Simulation summary

Ruthenium substituting for gallium (Ru_Ga) in zinc-blende GaAs in F-43m, no. 216 was studied in r2SCAN, where its shortest Ru–As bond length, q = +1 equals 2.39 Å, its displacement of Ru from the lattice site in charge state +1 equals 0.07 Å, its shortest Ru–As bond length, q = 0 equals 2.39 Å and its displacement of Ru from the lattice site in charge state 0 equals 0.05 Å.
Within HSE06, ruthenium substituting for aluminum (Ru_Al) in cubic ordered In0.75Al0.25As in P-43m, no. 215 (atomically ordered alloy) is found to have a shortest Ru–As bond length, q = 0 of 2.39 Å and a displacement of Ru from the lattice site in charge state 0 of 0.11 Å.